First-principles data

| Formula | Space group | System | Theory | Remark | Result |
|---|---|---|---|---|---|
| ordered Hg0.8Cd0.2Se | I-4m2 | temperature: 300 | HSE06 hybrid DFT | without scattering by electrons | lattice thermal conductivity (LTC) along the highest-LTC direction, HSE06-BTE, 300 K 1.30 W/(m·K); Tr(κL)/3 of the isotope-pure crystal at 300 K from the phonon Boltzmann equation with HSE06 1.24 W/(m·K); lattice thermal conductivity κa at 300 K (Boltzmann transport, HSE06 hybrid functional) 1.30 W/(m·K); lattice contribution to the thermal conductivity along b at 300 K (Boltzmann transport, HSE06 hybrid functional) 1.30 W/(m·K); BTE-predicted c-direction phonon thermal conductivity κph at 300 K in HSE06 1.10 W/(m·K) |
| CuMg2AlSe4 | I-42m | - | HSE06 hybrid DFT | - | lattice thermal conductivity (LTC) along the highest-LTC direction, HSE06-BTE, 300 K 5.18 W/(m·K) |
| CdGaSbS | R3m | - | HSE06 hybrid DFT | - | lattice thermal conductivity (LTC) along the highest-LTC direction, HSE06-BTE, 300 K 11.99 W/(m·K); HSE06 gain in phonon thermal conductivity at 300 K on removing isotope scattering 2.0 % |
| Cu2BeGeTe4 | I-4 | temperature: 300 | HSE06 hybrid DFT | - | lattice thermal conductivity (LTC) along the highest-LTC direction, HSE06-BTE, 300 K 9.90 W/(m·K); Tr(κL)/3 of the isotope-pure crystal at 300 K from the phonon Boltzmann equation with HSE06 10.08 W/(m·K); relative weight of the four-phonon channel in the scattering of phonons that carry heat, from HSE06-based Boltzmann transport at 300 K 13.1 %; phonon MFP at 50% of cumulative κL at 300 K from the HSE06 Boltzmann transport equation 152.2 nm; lattice thermal conductivity κa at 300 K (Boltzmann transport, HSE06 hybrid functional) 9.81 W/(m·K); lattice contribution to the thermal conductivity along b at 300 K (Boltzmann transport, HSE06 hybrid functional) 9.81 W/(m·K) |